Computed values

We ran PBE0 on O-site N adjacent to Y-site Hf in cubic yttrium sesquioxide and found that its trap level Et − Ev (+/3+) is 1.81 eV, its trap level Et − Ev (0/+) is 2.44 eV and its trap level Et − Ev (-/0) is 5.83 eV.
When C on O's site in Sn3O4 (P42/mbc) (site 8h at 0.1 0.62 0) is calculated with DD-RSH-CAM (remark: further charges may be stable), the trap level Et − Ev (-/0) is 1.21 eV, the trap depth Ec − Et (-/0) is 1.69 eV, the trap level Et − Ev (2-/-) is 1.57 eV and the trap depth Ec − Et (2-/-) is 1.33 eV.
When Mo on N's site in Mg3MoN4 (Pmn21) (site 2a at 0 0.83 0.14) is calculated with r2SCAN with HSE06 band edges (remark: further charges may be stable), the trap level Et − Ev (2-/-) is 4.00 eV and the trap depth Ec − Et (2-/-) is 0.25 eV.
We ran r2SCAN with HSE06 band edges on Si-site Rh in 3C-carborundum (F4̄3m, #216) (remark: further charges may be stable) and found that its trap level Et − Ev (0/+) is 1.52 eV and its trap depth Ec − Et (0/+) is 0.71 eV.
When Se-site F in Ag1 Al1 Se1 Te1 (I2₁2₁2₁, #24) is calculated with r2SCAN+rVV10 with HSE06 band edges, the trap level Et − Ev (-/+) is 1.30 eV and the trap depth Ec − Et (-/+) is 0.77 eV.
We ran r2SCAN with HSE06 band edges on a H interstitial in ilmenite-type zinc tin trioxide and found that its trap level Et − Ev (0/+) is 3.34 eV and its trap depth Ec − Et (0/+) is 0.02 eV.
When a Cu-on-Mg antisite in Cu1 Mg1 O4 V1 (Cmcm, #63) is calculated with DD-RSH-CAM, the trap level Et − Ev (0/+) is 2.05 eV, the trap depth Ec − Et (0/+) is 2.03 eV, the trap level Et − Ev (-/0) is 3.61 eV and the trap depth Ec − Et (-/0) is 0.47 eV.
When S on Se's site in Sn2P2Se6 (P21/c) (site 4e at 0.1 0.19 0.94) is calculated with r2SCAN+rVV10 with HSE06 band edges (remark: further charges may be stable), the trap level Et − Ev (2-/0) is 1.63 eV and the trap depth Ec − Et (2-/0) is 0.08 eV.